Computed values

AlGe3MoN5 in P-1; r2SCAN meta-GGA; formation energy from the elements -0.23 eV per atom
Zr₂TiN in Immm, #71; r2SCAN meta-GGA; formation energy from the elements -1.04 eV per atom
ScAgC in I4/mmm, #139; r2SCAN meta-GGA; formation energy from the elements -0.11 eV per atom
Zn₃InAlN₄ in Pna2₁, #33; r2SCAN meta-GGA; formation energy from the elements -0.35 eV per atom
Y₂V₃Ni in C2, #5, no spin; r2SCAN meta-GGA; formation energy from the elements 0.18 eV per atom
Ti₂Zn₃Si in P2/m, #10; r2SCAN meta-GGA; formation energy from the elements -0.37 eV per atom
Zn₃Sb₂P₄ in Pna2₁, #33; r2SCAN+rVV10; formation energy from the elements -0.17 eV per atom
SrCaScRuO₆ in P2₁, #4; r2SCAN meta-GGA; formation energy from the elements -2.76 eV per atom
Sr3PtTe4 in Pmma; r2SCAN meta-GGA; formation energy from the elements -1.46 eV per atom
Zr3TaMn3 in P6mm; r2SCAN meta-GGA; formation energy from the elements -0.06 eV per atom
CaVSiO₅ in P2₁/c, #14; r2SCAN meta-GGA; formation energy from the elements -3.06 eV per atom
V₃Co₂Ru₆Zn in P-3m1, #164; r2SCAN meta-GGA; formation energy from the elements -0.17 eV per atom
Zr₃MoN₆ in Ia-3, #206; r2SCAN meta-GGA; formation energy from the elements -1.31 eV per atom
zinc-blende CoO in F-43m; r2SCAN+U+rVV10; formation energy from the elements -1.19 eV per atom [experiment: CoO (cubic, Fm-3m): formation enthalpy = -237.9 kJ/mol, or -1.233 eV/atom (298.15 K)]
SnC in P-3m1, #164; r2SCAN+rVV10; formation energy from the elements 0.05 eV per atom
VFe₄Co in P4/mmm, #123; r2SCAN meta-GGA; formation energy from the elements -0.13 eV per atom
LaYTe₃ in C2/c, #15, no spin; r2SCAN+rVV10; formation energy from the elements -1.70 eV per atom
LiSbN2 in I-42d; r2SCAN meta-GGA; formation energy from the elements -0.05 eV per atom
Sr2Be3Sc2SiO10 in R3m; r2SCAN meta-GGA; formation energy from the elements -3.22 eV per atom
IrSe2 in Pnnm; r2SCAN+rVV10; formation energy from the elements -0.31 eV per atom
Nb₅N₂ in P2₁, #4; r2SCAN meta-GGA; formation energy from the elements -0.86 eV per atom
BAsO3Se in P21; r2SCAN+rVV10; formation energy from the elements -1.57 eV per atom
Ba₂VO₄ in P2₁/c, #14; r2SCAN+U; formation energy from the elements -2.96 eV per atom
Cs₄Ag₂VPS₈ in P1, #1; HSEsol; formation energy from the elements -0.98 eV per atom